First-principles data

chromium silicon tritelluride (CrSiTe3) [R-3, #148], two-dimensional (2D) nanosheet, 1 layer thick / r2SCAN / electron affinity: 4.3 eV
Al5P2As3 [R3m], (11-20) surface, 4.0 Å film / PBE+D4 / calculated band gap: 2.1 eV
SnSi4C3Ge2 [R3m], (11-20) surface, 7.0 Å film / r2SCAN (remark: doubtful: it includes the strain energy of another functional's geometry) / surface energy: 1.0 J/m2
rutile vanadium(IV) oxide(100), 9.1 Å thick film / PBEsol / density of states within about 0.2 eV of the Fermi level: 0.415 states/eV per atom / spin polarisation near the Fermi level: 90.53 % / largest spin moment on one atom: 1.315 μB
Nb3Sb [P4_2/mmc, #131], Ti_Nb (site 2 of 2), 16.7% Ti doping, -1.6% biaxial strain in the (001) plane / PBEsol (remark: doubtful) / density of states within about 0.4 eV of the Fermi level: 0.789 states/eV per atom
hexagonal cadmium(II) telluride(10-10), 11.9 Å thick film / PET-OMat-S+D3(BJ) (machine-learned potential) / surface energy: 0.3 J/m2
CsInSe3 [P2_1/c, #14] / HSE06@PBE / calculated band gap: 2.3 eV
ordered Sn0.5Ge0.5O2(100) [Cmmm, #65], 6.5 Å thick film / PBEsol / electron affinity: 7.0 eV
LaBC [I4mm], Ca substituting for La, 1 in 8 / PBEsol / substitution energy: 1.4 eV
RhPt [R-3m, #166] / PBEsol / density of states within about 0.4 eV of the Fermi level: 1.549 states/eV per atom
Ga2Al2GeO8 [C2/m, #12] / PBEsol / shortest distance between two atoms: 1.819 Å
ordered ZnS0.5Se0.5(11-20) [R3m, #160], 5.9 Å thick film / HSE06@PBE / calculated band gap: 3.2 eV
ScVSi4 [F222, #22] / r2SCAN (remark: doubtful: it includes the strain energy of another functional's geometry) / formation energy: -0.3 eV/atom
strontium (Sr) [Fm-3m, #225], (001) face, 12.0 Å thick film / PBE / surface energy: 0.3 J/m2
W2MoGeSi5 [Fmm2] / PET-MAD-S 1.6 (machine-learned potential) / volume: 14 Å³/atom
PdNiAs [P31m, #157] / PBE / density of states within about 0.4 eV of the Fermi level: 0.590 states/eV per atom